Computed values

With DFT (r2SCAN), we obtain for Sr$_6$Mn$_2$TiGe$_3$O$_{18}$ in P3m1, #156 a volume of 11.1 Å³/atom. Calculations on paolovite (Pd$_2$Sn) with DFT (r2SCAN) yield a volume of 16.8 Å³/atom. Calculations on Y$_2$Ta$_2$WGe$_4$ in P2$_1$/c, #14 with DFT (r2SCAN) yield a volume of 18.2 Å³/atom. Calculations on GaTaO$_3$ in Pm$\bar{3}$m, #221 with hybrid DFT (HSE06) yield a volume of 12.7 Å³/atom. With DFT (r2SCAN), we obtain for CdZnPBr in Pna21 a volume of 26.6 Å³/atom. Calculations on CrPa$_2$O$_8$ in P$\bar{1}$, #2 with DFT (r2SCAN) yield a volume of 14.9 Å³/atom. Calculations on CsCuSnS$_3$ in C2/c, #15 with r²SCAN+rVV10 yield a volume of 26.5 Å³/atom. Calculations on monoclinic EuO$_{14}$P$_{5}$ in #14 with DFT (r2SCAN) yield a volume of 12.7 Å³/atom. With r²SCAN+rVV10, we obtain for KSe$_4$S$_5$ in P$\bar{1}$, #2 a volume of 26.8 Å³/atom. With r²SCAN+rVV10, we obtain for KNa(HNO$_3$)$_4$(NO$_3$)$_2$ in P1, #1 a volume of 11.4 Å³/atom. With r²SCAN+rVV10, we obtain for Li$_4$Zn$_2$GaSbS$_8$ in C2, #5 a volume of 20.5 Å³/atom. Calculations on Ti$_2$ZnSb$_3$ in P4$_2$/nmc, #137 with DFT (r2SCAN) yield a volume of 20.3 Å³/atom. With DFT (r2SCAN), we obtain for Ti$_6$Rh$_3$Pd$_4$GeAs$_6$ in R3, #146 a volume of 17.7 Å³/atom. With DFT (r2SCAN), we obtain for Ta$_3$CdP$_2$S$_2$ in P$\bar{3}$m1, #164 a volume of 18.2 Å³/atom. Calculations on AgCuZnGeSe$_4$ in I$\bar{4}$, #82 with hybrid DFT (HSE06) yield a volume of 23.6 Å³/atom. Calculations on Sr3AsBr3 in Pm-3m with DFT (r2SCAN) yield a volume of 34.9 Å³/atom.